Simulation summary

antipolar orthorhombic Pbca Hf0.5Zr0.5O2 with a potassium cation fraction of 6.25% and a compensating oxygen-vacancy concentration of 4.69% of O sites, zero stress, one Hf15Zr15K2O61 special quasirandom structure (SQS) by HSE06 on r2SCAN+rVV10 geometries (remark: not checked against measurements) → computed VBM–CBM gap (counting any defect levels) 5.2 eV
Hf0.5Zr0.5O2 (polar orthorhombic, No. 29) doped with Al on 6.25% of cation sites and H on 3.12% of anion sites, 0 GPa, one Hf15Zr15Al2O62H2 quasirandom supercell, lowest of the unconstrained ferroelectric switching paths found, 32 formula units by HSE06 on r2SCAN+rVV10 geometries → computed VBM–CBM gap (at the transition state) 5.5 eV
polar orthorhombic (Pca21) Hf0.5Zr0.5O2 with Al on 12.5% of the cation sites and compensating vacancies on 3.12% of the O sites, in-plane cell vectors of the polar phase's (001) plane scaled by 0% biaxial strain, own orientation of lowest energy, one special quasi-random Hf14Zr14Al4O62 cell by HSE06 on r2SCAN+rVV10 geometries (remark: not checked against measurements; the best-oriented polar phase is strongly distorted) → computed VBM–CBM gap (counting any defect levels) 4.9 eV
tetragonal (P42/nmc) Hf0.75Zr0.25O2 with La on 6.25% of the cation sites and compensating vacancies on 1.56% of the O sites, stress-free, one quasi-random Hf23Zr7La2O63 cell by HSE06 on r2SCAN+rVV10 geometries (remark: not checked against measurements; the tetragonal cell is distorted, and is tetragonal only on average) → computed VBM–CBM gap (counting any defect levels) 5.4 eV
polar orthorhombic (Pca21) Hf0.5Zr0.5O2 with Gd on 6.25% of the cation sites and compensating vacancies on 1.56% of the O sites, in-plane cell vectors of the polar phase's (001) plane scaled by +2% biaxial strain, own orientation of lowest energy, one special quasi-random Hf15Zr15Gd2O63 cell by r2SCAN+rVV10 (remark: not checked against measurements; 4f levels left out) → computed VBM–CBM gap (counting any defect levels) 3.8 eV
6-layer stack of BN in Ab Bc Ca Ab Bc Ab stacking, atomic planes listed from the bottom, A/B/C for anions and a/b/c for cations by r2SCAN+rVV10 (remark: not checked against measurements) → computed VBM–CBM gap 4.5 eV
vacancy-compensated Y-doped zinc-blende Zn0.67Mg0.33O (Y on 12.5% and vacancies on 6.25% of cation sites), zero stress, one Zn23Mg16Y6O48 special quasirandom structure (SQS) by r2SCAN+rVV10 (remark: the same calculation in HSE06 missed its lab check) → computed VBM–CBM gap (counting any defect levels) 2.2 eV
antipolar ZrO2 (orthorhombic, Pbca, No. 61) with site occupancies of 6.25% Nb (cation) and 3.12% N (anion), zero stress, one Zr30Nb2O62N2 special quasirandom structure (SQS) by DFT (PBEsol) (remark: not checked against measurements) → computed VBM–CBM gap (counting any defect levels) 2.9 eV
rock-salt GaN co-doped with 25 at.% Mg and 8.33 at.% W (cation basis), zero stress, one Ga32Mg12W4N48 special quasirandom structure (SQS) by HSE06 on r2SCAN+rVV10 geometries (remark: this method missed its lab check) → computed VBM–CBM gap (counting any defect levels) 2.5 eV
non-polar orthorhombic (Pbcn) Hf0.5Zr0.5O2 with C on 3.12% of the anion sites and compensating vacancies on 3.12% of the O sites, stress-free, one quasi-random Hf16Zr16C2O60 cell by HSE06 on r2SCAN+rVV10 geometries (remark: not checked against measurements) → computed VBM–CBM gap (counting any defect levels) 3.0 eV
La/Al co-doped BaTiO3 perovskite (6 La replacing Ba and 6 Al replacing Ti per 8 f.u.), one quasi-random cell, stress-free, space group Ama2 by DD-PBE0 on r2SCAN+rVV10 geometries (remark: not checked against measurements) → computed VBM–CBM gap 4.4 eV
antipolar orthorhombic Pbca HfO2 with a scandium cation fraction of 6.25% and a compensating oxygen-vacancy concentration of 1.56% of O sites, in-plane cell vectors of the polar phase's (001) plane scaled by +1% biaxial strain, own orientation of lowest energy, one special quasi-random Hf30Sc2O63 cell by DFT-LDA (remark: not checked against measurements) → computed VBM–CBM gap (counting any defect levels) 3.6 eV